DFT results

1. low-k OSG Si-C hydrolysis (aqueous, ethylenediamine-assisted, cluster model Si(OSiH$_{3}$)$_{2}$(OH)-CH$_{3}$), with 3 extra explicit water molecules and 1 M etchant, via an associative route: ωB97M-V/C-PCM//B3LYP-D4 (remark: this method missed its lab check; the change with temperature is unreliable) log10 of the Eyring rate per bond in s⁻¹ (80 °C, 1 mol/L of etchant) -11.4
2. Si-O bond rupture in Si(OH)$_{3}$-OH induced by OH⁻ in aqueous solution, without additional explicit water molecules, etchant 1 mol L⁻¹, associative route: LC-ωPBE-D3(BJ)/SMD//B3LYP-D4 (remark: this method missed its lab check; the change with temperature is unreliable; with so few waters the barrier may be far off) log10 of the Eyring rate per bond in s⁻¹ (80 °C, 1 mol/L of etchant) 3.9
3. the aqueous cleavage of the Si-Ge bond of SiH2(GeH3)-GeH3 (a cluster model of SiGe) by HF, no further explicit waters, etchant at 1 mol/L, direct path with no adduct: r2SCAN-D4/SMD//B3LYP-D4 (remark: this method missed its lab check; the change with temperature is unreliable; ωB97M-V's barriers for Ge and SiGe are far above those from measured etch rates) log10 of the Eyring rate per bond in s⁻¹ (80 °C, 1 mol/L of etchant) -13.7
4. the aqueous oxidation of the Si-Ge bond of SiH2(GeH3)-GeH3 (a cluster model of SiGe) by Cl2, 3 further explicit waters, etchant at 1 mol/L, one-step oxidation: ωB97M-V/C-PCM//B3LYP-D4 (remark: this method missed its lab check; the change with temperature is unreliable; ωB97M-V's barriers for Ge and SiGe are far above those from measured etch rates) log10 of the Eyring rate per bond in s⁻¹ (80 °C, 1 mol/L of etchant) -8.0
5. the aqueous cleavage of the Ge-O bond of GeH3-OH by F⁻, 3 further explicit waters, etchant at 1 mol/L, associative path: LC-ωPBE-D3(BJ)/SMD//B3LYP-D4 (remark: this method missed its lab check; the change with temperature is unreliable; rough, as its top isn't a saddle) log10 of the Eyring rate per bond in s⁻¹ (80 °C, 1 mol/L of etchant) -2.0
6. the aqueous cleavage of the Si-O bond of Si(CH3)F2-OSiH3 (a cluster model of a low-k organosilicate) by water (helped by H3PO4), 3 further explicit waters, etchant at 1 mol/L, associative path: ωB97M-V/C-PCM//B3LYP-D4 (remark: this method missed its lab check; the change with temperature is unreliable) log10 of the Eyring rate per bond in s⁻¹ (80 °C, 1 mol/L of etchant) 1.9, log10 of the Eyring rate per bond in s⁻¹ (160 °C, 1 mol/L of etchant) 2.0
7. Cd–S bond cleavage in Cd(OH)(H$_{2}$O)$_{2}$-SH (a cluster model of CdS) by H$_{3}$PO$_{4}$ in aqueous solution, 3 additional explicit water molecules, 1 M etchant, direct pathway without adduct formation: ωB97M-V/C-PCM//B3LYP-D4 (remark: this method missed its lab check; the change with temperature is unreliable; the metal has fewer neighbors than in many solids, so may react far more easily than its film; the metal may hold too few waters; ωB97M-V's barriers on metals are below measured ones) log10 of the Eyring rate per bond in s⁻¹ (80 °C, 1 mol/L of etchant) 4.5, log10 of the Eyring rate per bond in s⁻¹ (160 °C, 1 mol/L of etchant) 6.3